Calculated properties

## ordered Hg0.5Zn0.5I2, sheet
DFT (PBEsol) results
mean nearest-neighbor separation: 2.850 Å
vertical distance between the top and bottom atoms: 3.378 Å
lattice parameter a: 4.134 Å
lattice parameter b: 7.189 Å
mean bond length between the I site and its 3 nearest neighbours: 2.915 Å

## tetragonal SnRu2PbO6 (P4/mmm)
r2SCAN meta-GGA results
density of states N(E) averaged over approximately EF ± 0.2 eV: 0.301 states/eV per atom
degree of spin polarisation around EF: -47.14 %
maximum local spin moment: 1.115 Bohr magnetons

## GeC (germanium carbide), sheet, +0.8% uniaxial strain along the shortest lattice vector
MS2 results
E_strained − E_unstrained: 1.248 meV/atom
σ2D (uniaxial, tensile positive): 1.174 N/m

## tetragonal PtRuBe2 (P4/mmm), pressure: 4 GPa
DFT (PBEsol) results
lattice parameter a: 2.758 Å
lattice parameter c: 5.588 Å
calculated density: 12.28 g cm⁻³
mean nearest-neighbor separation: 2.385 Å
shortest center-to-vertex distance in the Ru coordination polyhedron: 2.371 Å
longest Ru–X distance (X = first-shell neighbor): 2.371 Å